AM05 predicts that Pd5InP (space group P4/mmm) has a cell volume per atom of 15.1 Å³ per atom.

PET-OMAD-S+D3(BJ) (machine-learned potential) gives LaAsO4 (space group I4_1/amd) a cell volume per atom of 15.0 Å³ per atom.